First-principles data

GGA-PBEsol run on SbGa5As6 (P31m) finished: DOS near E_F (about ±0.4 eV) = 0.204 states/eV per atom
optB88-vdW run on monoclinic HfZrTi4N6 (hafnium zirconium titanium nitride) (C2/m, #12), +2.4% uniaxial strain along [001] finished: DOS near E_F (about ±0.4 eV) = 0.394 states/eV per atom
GGA-PBE run on CoNiSi4 (R-3m) finished: DOS near E_F (about ±0.4 eV) = 0.203 states/eV per atom
r²SCAN+rVV10 run on tetragonal V2MoS6 (vanadium molybdenum sulfide) (P4_2/mnm, #136), at 10 GPa finished: DOS near E_F (about ±0.4 eV) = 0.626 states/eV per atom
r²SCAN run on NiAs-type CrTe (P63/mmc), no spin finished: DOS near E_F (about ±0.4 eV) = 0.942 states/eV per atom
optB88-vdW run on monoclinic MgCuW2O8 (magnesium copper tungsten oxide) (P2, #3) finished: DOS near E_F (about ±0.4 eV) = 0.229 states/eV per atom, spin polarization near E_F = -71.29 %, maximum spin magnetic moment on a single atom = 0.585 μB
GGA-PBE run on hexagonal Rh5B4 (rhodium boride) (P6_3/mmc, #194), at 5 GPa (remark: doubtful) finished: DOS near E_F (about ±0.4 eV) = 0.327 states/eV per atom
GGA-PBEsol run on Ti3Ta2Nb3C4 (P3m1) finished: DOS near E_F (about ±0.4 eV) = 0.701 states/eV per atom